Simulation summary

Task: estimate the MACE-MPA-0 (machine-learned potential) result for CdZn₂OTe₂ (Cm, #8).
Answer: V/N 23.9 Å³ per atom

Q: What does MACE-MPA-0 (machine-learned potential) give for Ba₂VNbO₆ (P4/mmm, #123)?
A: The G_VRH is 73.62 GPa, the Young's modulus E in the Hill approximation is 187.9 GPa, the elastic constant C11 is 246.2 GPa, the elastic constant C12 is 98.17 GPa, the elastic constant C13 is 96.83 GPa and the elastic constant C33 is 191.3 GPa.

Q: What does r2SCAN+D3(BJ) give for Al₆Se₅S (Cm, #8)?
A: The V/N is 24.3 Å³ per atom.

Q: What does PET-MAD-S 1.6 (machine-learned potential) give for V6CN2 (P312)?
A: The lowest zone-center optical phonon frequency (negative if imaginary) is 164.7 1/cm.

Q: What does DFT (PBEsol) give for Cr₃MoO₁₂ (I4mm, #107) (fixed W₃MoO₁₂ cell) (remark: doubtful)?
A: The mean NN distance is 1.744 Å and the average Cr-site bond length (5 nearest neighbors) is 1.825 Å.

Task: estimate the PBE+rVV10L result for Hf₂CrN₃ (P3̄m1, #164).
Answer: D(E) averaged from about 0.2 eV below to about 0.2 eV above EF 0.321 states/eV per atom, spin polarisation in the vicinity of the Fermi level -10.92 % and largest on-site spin moment 2.013 Bohr magnetons

Q: What does DFT (PBE) give for Sn2SSeTe2 (P3m1)?
A: The D(E) averaged from about 0.4 eV below to about 0.4 eV above EF is 0.404 states/eV per atom.

Task: estimate the DFT (PBE) result for eta-Hf3N2 (R-3m).
Answer: unit cell dimension a 3.218 Å, cell parameter along the c axis 23.33 Å, volumetric mass density 13.41 g/cm3, mean NN distance 2.272 Å, shortest N nearest-neighbour distance 2.260 Å and maximum first-shell N–neighbour separation r_max 2.290 Å
In experiments on it, a = 3.206, c = 23.26 Å (ε, X-ray powder diffraction).

Task: estimate the DFT (PBE) result for Na2CrFeF6 (C2/m).
Answer: D(E) averaged from about 0.2 eV below to about 0.2 eV above EF 0.437 states/eV per atom, spin polarisation in the vicinity of the Fermi level -22.83 % and largest on-site spin moment 3.285 Bohr magnetons

Task: estimate the SevenNet-0 (machine-learned potential) result for ordered MgZr₀.₅Ti₀.₅O₃ (P4mm, #99) (remark: without LO-TO splitting).
Answer: ω_max(Γ) 829 1/cm

Q: What does DFT (PBEsol) give for MnNiSe₂ (P3̄m1, #164) (fixed FeNiSe₂ cell)?
A: The D(E) averaged from about 0.2 eV below to about 0.2 eV above EF is 0.619 states/eV per atom, the average Fermi velocity is 3.329 10⁵ m/s, the spin polarisation in the vicinity of the Fermi level is -14.42 % and the largest on-site spin moment is 2.866 Bohr magnetons.

Task: estimate the DFT (PBEsol) result for Cs₄ZnCl₆ (Im3̄m, #229) (+1.5% uniaxial deformation along [001]).
Answer: V/N 40.3 Å³ per atom